Computed values

Compound  Symmetry  Theory  Remark  Bulk over shear modulus  Longitudinal sound speed [km/s]  Transverse sound speed [km/s]  Mean sound speed [km/s]  Debye temperature [K]  Minimum lattice thermal conductivity [W/(m K)]
tetragonal Cu4 F2 La3 P4  I4/mmm  r2SCAN  metallic, and in good metals electrons carry most of the heat  2.09  5.27  2.85  3.18  370  0.93
tetragonal Co1 In8 Sc2  P4/mmm  r2SCAN  metallic, and in good metals electrons carry most of the heat  2.19  3.99  2.12  2.37  254  0.59
orthorhombic potassium metatitanate (K₂TiO₃)  Cmcm  r2SCAN  -  2.20  5.70  3.03  3.39  402  1.0
trigonal Ba1 Li2 Mn1 O8 V2  P3̄  r2SCAN+U  -  1.92  5.85  3.24  3.61  464  1.3
tetragonal Cu1 Ga8 In2  P4/mmm  r2SCAN  metallic, and in good metals electrons carry most of the heat  4.83  3.17  1.28  1.44  160  0.44
tetragonal Cu1 Sc3 Zn2  P4/mmm  r2SCAN  metallic, and in good metals electrons carry most of the heat  1.82  5.44  3.07  3.41  388  0.94
triclinic C₁₈H₁₂N₆NiS₄  P1̄  r2SCAN+rVV10  -  2.84  3.75  1.84  2.06  267  0.78
orthorhombic Ag2 Fe1 Ge1 Se4  Pmn2₁  r2SCAN  -  3.40  3.65  1.68  1.89  193  0.46
monoclinic Al3 Mg1 Pt1  P2₁/m  r2SCAN  metallic, and in good metals electrons carry most of the heat  3.19  4.32  2.03  2.29  261  0.69
orthorhombic Ir1 O4 Ti1  Cmmm  r2SCAN  metallic, and in good metals electrons carry most of the heat  2.50  7.13  3.64  4.08  553  1.7
TiPd4Al  C2/m  r2SCAN  metallic, and in good metals electrons carry most of the heat  4.14  4.91  2.10  2.37  287  0.84
triclinic Co5 Ni1 O12  P1̄  r2SCAN+U+rVV10  -  1.75  5.28  3.01  3.34  464  1.4
monoclinic Se3 Sn1 Sr2  C2/c  r2SCAN+rVV10  -  1.73  3.96  2.26  2.51  242  0.49
Tl2Ge2S5  C2/c  r2SCAN+rVV10  -  2.25  2.63  1.39  1.55  156  0.34
rhombohedral Mg1 O6 Rh2 Ru1  R3  r2SCAN  -  2.58  6.94  3.51  3.93  535  1.6
monoclinic Cu2 S1 Si1 Te3 Zn1  Cm  r2SCAN  -  2.09  4.32  2.34  2.61  269  0.60
orthorhombic Mg1 Ni1 Rh1  Imma  r2SCAN  metallic, and in good metals electrons carry most of the heat  2.12  5.90  3.18  3.54  435  1.2
cubic Al18 Mg3 Ta2  Fd3̄m  r2SCAN  metallic, and in good metals electrons carry most of the heat  1.50  6.80  4.04  4.47  514  1.2
rhombohedral Ag1 Pd1 Sr1 Zn1  R3m  r2SCAN  metallic, and in good metals electrons carry most of the heat  2.28  3.55  1.87  2.09  219  0.50
Rh4Pt5Cu  P4/mmm  r2SCAN  metallic, and in good metals electrons carry most of the heat  2.32  4.81  2.52  2.82  345  0.93
orthorhombic Pt5 V1  Cmmm  r2SCAN  metallic, and in good metals electrons carry most of the heat  2.65  4.50  2.25  2.53  306  0.83
tetragonal Ag1 Mn2 Pt9  P4/mmm  r2SCAN  metallic, and in good metals electrons carry most of the heat  2.93  4.25  2.06  2.31  278  0.76
Ca2ScPt4Si3  P-4m2  r2SCAN  metallic, and in good metals electrons carry most of the heat  3.65  4.39  1.96  2.22  250  0.67
triclinic Pd1 Se3 Te1  P1̄  r2SCAN+rVV10  -  1.82  2.72  1.53  1.70  169  0.36